Task: estimate the r²SCAN result for LuRbF4 (Pnma, #62).
Answer: E_form -3.93 eV per atom

Q: What does r2SCAN+U give for V2CaO6 (C2/m, #12)?
A: The modulus of elasticity in shear is 45 GPa and the Young modulus is 111 GPa.

Q: What does r²SCAN give for a (01-12) slab of Pb3Sb4O9 (R3c, #161) (remark: may be polar)?
A: The surface energy per unit area is 0.35 J/m^2.

Q: What does r2SCAN+rVV10 give for La2BiO2 (Cmcm)?
A: The volume per atom is 23.3 A^3/atom.

Q: What does GGA-PBEsol give for Bi2La4Sb (I-42d, #122)?
A: The volume per atom is 32.4 A^3/atom.

Q: What does r2SCAN+rVV10 give for a (001) slab of Pt3Te26 (C2/m, #12)?
A: The electron work function is 4.98 eV.

Task: estimate the r²SCAN result for Re2HfB (Cmcm, #63).
Answer: calculated energy band gap 0.00 eV

Task: estimate the r²SCAN result for Hf2BTe MAX phase.
Answer: modulus of elasticity in shear 93 GPa and Young modulus 226 GPa

Q: What does r²SCAN give for the (10-14) surface of GeMoN2S (P3m1) (remark: may be polar)?
A: The surface energy per unit area is 1.43 J/m^2.

Q: What does r²SCAN give for CoNiAgO4 (P2/c, #13)?
A: The net magnetic moment μ is 0.00 Bohr magnetons per atom.

Task: estimate the Boltzmann equation in r2SCAN result for SnAl2Te (I-42d, #122) (temperature: 300).
Answer: mean phonon thermal conductivity at room temperature calculated with the r2SCAN functional 18.0 W/(m K), worst-direction phonon thermal conductivity k_ph at room temperature (Boltzmann transport, r2SCAN) 16.42 W/(m K), lattice thermal conductivity anisotropy ratio κ_max/κ_min at room temperature (BTE, r2SCAN) 1.14, mean relative spectral width of the phonon modes at room temperature from Boltzmann transport theory at the r²SCAN level 0.70 % and coherence fraction κ_C/(κ_P + κ_C) at room temperature from r2SCAN BTE calculations 0.88 %

Q: What does r²SCAN give for a (11-20) slab of MoTa2N3 (P-62m, #189)?
A: The surface energy per unit area is 2.30 J/m^2.